Q: What does HSEsol give for PbSb2O6 (P-31m)?
A: The formation energy is -1.5 eV per atom.

Q: What does r²SCAN give for MgMn2GeN (P4/mmm, tetragonal)?
A: The largest atomic moment is 3.44 μB, the magnetisation is 0.00 T, the size of the spin polarisation at Fermi level is 0.0 % and the lead of parallel spins over the best other order is -146 meV per magnetic atom.

Q: What does PBEsol+DMFT at 600 K, paramagnetic give for Fe3(H2PO4)(PO4)(OH)5·H2O (Cm, monoclinic) (double counting: following, kelvin: 600)?
A: The paramagnet's gap by DMFT is 4.0 eV, the paramagnet's largest lasting local moment along one axis by DMFT is 4.7 μB and the largest instantaneous local moment along one axis by DMFT is 4.74 μB.

Task: estimate the HSE06 result for Li3TlP2 (I-42d).
Answer: calculated band gap 1.4 eV